Simulation summary

A neutral O vacancy in rutile VO2 (P42/mnm) (24-atom cell, O-rich) was studied in AM05 (remark: doubtful: it includes the strain energy of another functional's geometry), where its formation enthalpy equals 3.92 eV.

Al2As2In3Sb3 (Imm2, no. 44) was studied in GGA-PBE, where its formation enthalpy equals -0.18 eV/atom.

The (11-20) surface plane of CSi3 (P3m1, no. 156) (8.4 Å slab) was studied in r²SCAN, where its E_vac − E_CBM equals 4.52 eV.

The (010) surface plane of CGe7 (Cm, no. 8) (5.7 Å slab) was studied in GGA-PBEsol, where its mean nearest-neighbour distance equals 2.224 angstrom, its film thickness measured between the outermost atomic centers equals 4.901 angstrom and its smallest interatomic separation equals 1.882 angstrom.

Within GGA-PBE, a Tl_Cd center in CdAl2O4 (cadmium aluminum oxide) (I41/amd, no. 141) (1-in-4 replacement) is found to have a cell parameter a of 6.033 angstrom, a c-axis length of 8.531 angstrom, an average distance from the impurity site to the 4 nearest atoms of 2.207 angstrom and a lattice volume change on a per-atom basis of 1.960 %.

Experiment gives O2Zr (tetragonal, P42/nmc) a mean surface energy of 0.9 J/m² (powder, nanostructure, surface enthalpy, nanocrystalline, area from XRD crystallite size, oxide melt solution calorimetry). Within GGA-PBEsol, the (100) surface plane of tetragonal O2Zr (9.0 Å slab) is found to have a surface energy of 1.51 J m-2.

The (001) surface plane of rock-salt BaO (Fm-3m, no. 225) (13.7 Å slab) was studied in WC (remark: doubtful: it includes the strain energy of another functional's geometry), where its surface energy equals 0.37 J m-2.

Within LDA, the (101) surface plane of Zr-Ir compound Zr2Ir (I4/mcm, no. 140) (8.5 Å slab) is found to have a vacuum work function of 3.97 eV.

Within GGA-PBE, the (001) surface of RhO2 (P42/mnm) (4.6 Å film) is found to have a vacuum work function of 5.18 eV.

NiCuAl (P3m1) was studied in EAM (force field) (remark: doubtful: it relaxed to a cell whose proportions differ from the given one's by over 8%), where its bulk modulus B equals 67 GPa.

Within PBE+D3(BJ), a nanosheet of Bi2S3Sb2Te3 (C2/m, no. 12) (layer count 1) is found to have a mean nearest-neighbour distance of 2.826 angstrom, an out-of-plane distance between the outermost atoms of 7.327 angstrom, a cell parameter a of 4.108 angstrom and a unit cell dimension b of 7.135 angstrom.

A Hf_In center in zinc-blende InSb (F-43m, no. 216) (1-in-16 replacement) was studied in r²SCAN, where its total spin moment per cell equals 0.928 μB and its largest on-site spin moment equals 0.436 μB.

Within GGA-PBEsol, S substituting for F in GaF3 (R-3c) (16.7% S) is found to have a c-axis length of 13.63 angstrom, an average distance from the impurity site to the 2 nearest atoms of 2.311 angstrom and a lattice volume change on a per-atom basis of 14.91 %.

The (110) surface plane of SrCaOsH6 (strontium calcium osmium hydride) (F-43m, no. 216) (5.2 Å slab) was studied in r²SCAN, where its theoretical minimum direct band gap equals 2.466 eV.

Within r²SCAN, a sheet of orthorhombic GeS (Pnma) (2 layers) (remark: doubtful) is found to have a hole effective mass (harmonic mean over directions) of 1.320 m0.

The (110) surface plane of Ni-Cu compound NiCu (C2/m, no. 12) (4.8 Å slab) was studied in GGA-PBE, where its spin polarisation near the Fermi level equals -71.53 % and its largest on-site spin moment equals 0.532 μB.